Computed values

Al(dmap)(CH3) adsorbed on Al-terminated θ-CuAl2(001), dmap: 1-dimethylamino-2-propoxide
functional: RPBE//rev-vdW-DF2
remark: the same calculation in rev-vdW-DF2 missed its lab check
formation energy (against Al(s), CH4(g), H2O(g), NH3(g) and H2(g)): 4.77 eV

clean (101) facet of anatase-phase TiO₂, ordered monolayer of the thiol C12H23F3S (R-SH → RS* + H*, R = 12,12,12-trifluorododecyl, H* on a surface anion), grafting density 2.58 molecules/nm², 1 per simulation cell
functional: r²SCAN+rVV10 on rev-vdW-DF2 geometries
remark: this kind of calculation missed its lab check; such changes were mostly too negative; protons moved, so the layer isn't quite the equation's product
change in work function on coating (the step in the vacuum level, with no band bending): -0.66 eV

amorphous In-Ga-Zn-O (In:Ga:Zn = 1:2:1), O atom (bonded to 3 Zn; 3.12 Å from the defect) at an O vacancy (charge 0; the missing O was bonded to 1 In, 2 Ga and 1 Zn; nearest metals Ga at 1.6 Å, In at 1.6 Å, Zn at 1.9 Å, Ga at 3.2 Å and Ga at 3.2 Å)
functional: LAK on r²SCAN geometries
remark: such values missed their lab check; a learned potential made the glass; includes a lasting rearrangement of the glass
quadrupole coupling C_Q of ¹⁷O: 3.64 MHz

methylated a-SiO₂ slab modeling SiOCH, bearing 2.8 Si-CH₃ groups and 1.4 OH groups per nm², reaction nPrCOOH → C4H7O2* + H* (by O-H scission, opening one of the surface's Si-O bonds; nPrCOOH = butanoic acid), 1.45 nm² surface unit cell
functional: r²SCAN+rVV10
remark: this method missed its lab check on barriers; one patch of a glass that a learned potential made; the slab may have a lower form
activation barrier (from the adsorbed state): 1.67 eV
transition-state energy (relative to the separated reactants): 0.71 eV

Y-doped wurtzite Al₀.₇₅Sc₀.₂₅N with Y on 16.7% of cation sites, (0001) layer biaxially strained by +3%, one Al₂₈Sc₁₂Y₈N₄₈ quasirandom cell, no configurational averaging
functional: HSE06 on r²SCAN+rVV10 geometries
remark: this method missed its lab check
calculated band gap (counting any defect levels): 3.64 eV

gas-phase reaction Ni(EtCp)2 → Ni(EtCp) + EtCp
functional: a collision-limit estimate on PBE0-D3(BJ)
remark: not checked against measurements
log10 of an upper bound on the high-pressure rate constant in s⁻¹ (200 °C): -17.2
log10 of an upper bound on the high-pressure rate constant in s⁻¹ (300 °C): -10.6
log10 of an upper bound on the high-pressure rate constant in s⁻¹ (400 °C): -6.0

bare TiN(100), surface Ti atom (bonded to 5 N, and to N of the adsorbate; level with the adsorbate-free surface's top heavy atom; one of 3 alike) beside adsorbed atomic N, coverage 0.86 per nm²
functional: r²SCAN ΔSCF on r²SCAN+rVV10 geometries
remark: its lab check passed, but had no case like this; a bond of the surface opens
core-level Ti 2p3/2 binding-energy shift (relative to the substrate's own line): 0.19 eV
initial-state part of the Ti 2p3/2 shift (relative to the substrate's own line): 0.17 eV
final-state (screening) part of the Ti 2p3/2 shift (relative to the substrate's own line): 0.02 eV

pair of neutral Sc and Cs atoms in vacuum, collision: head-on, energy: CM frame, electronic state: lowest found
functional: scalar-relativistic r²SCAN
remark: not checked against measurements
distance of closest approach (at 1 eV): 2.400 Å
distance of closest approach (at 3 eV): 2.148 Å
distance of closest approach (at 10 eV): 1.828 Å
distance of closest approach (at 30 eV): 1.514 Å
distance of closest approach (at 100 eV): 1.166 Å
distance of closest approach (at 300 eV): 0.879 Å